First-principles data

PBE gives rhombohedral ordered Ba<sub>0.5</sub>Sr<sub>0.5</sub>HfO<sub>3</sub> (R3m) (remark: doubtful) an electron band mass of 0.48 mₑ.

r2SCAN gives 3C-SiC (F-43m) (+3.6% shear strain between [001] and [110]) (remark: doubtful) an electron band mass of 0.29 mₑ. Experiment gives unstrained SiC (zincblende, F-43m) an electron mass of 0.31 m_e.

r2SCAN predicts that InCl3 (R-3c) has an electron band mass of 0.46 mₑ.

r2SCAN gives rhombohedral TaKO<sub>3</sub> (R3m) an electron band mass of 0.43 mₑ. In experiments on TaKO3 (phase not stated), the electron mass is 0.8 m_e (n-type, slightly oxygen-deficient, from transport, transport measurements).

PBEsol gives Ruddlesden-Popper Sr2ZrO4 (I4/mmm) (at 12 GPa) (remark: doubtful) an electron band mass of 0.49 mₑ.

PBEsol predicts that trigonal MoSnSrO<sub>6</sub> (P312) has an electron band mass of 0.69 mₑ.

PBEsol gives monoclinic ScInO<sub>3</sub> (C2/m) an electron band mass of 0.40 mₑ.

TPSS gives a 2D sheet of BiSbTe<sub>3</sub> an electron band mass of 0.10 mₑ.

r2SCAN gives a 2D sheet of ordered Sn<sub>0.75</sub>Ge<sub>0.25</sub>S<sub>2</sub> (+1% uniaxial strain along a shortest lattice vector) an electron band mass of 0.40 mₑ.

PBEsol gives cubic MoAgCsS<sub>4</sub> (F-43m) an electron band mass of 1.35 mₑ.

RPBE predicts that a 2D sheet of ordered BiBr<sub>0.5</sub>I<sub>0.5</sub>Cl<sub>2</sub> has an electron band mass of 0.73 mₑ.

PBE predicts that ZnCs3Cl5 (I4/mcm) has an electron band mass of 0.44 mₑ.